Computed values

Crystal, Method, Result
PbSe(100) (Fm-3m) with a MgCN2(01-12) (R-3m) overlayer, r2SCAN+rVV10 with HSE06 band edges, band offset VBM(film) − VBM(substrate) -1.85 eV
Cs2TeCl6(111) (Fm-3m) with a HfS2(0001) (P-3m1) overlayer, r2SCAN+rVV10 with HSE06 band edges, band offset VBM(film) − VBM(substrate) -0.26 eV; band offset CBM(film) − CBM(substrate) -1.61 eV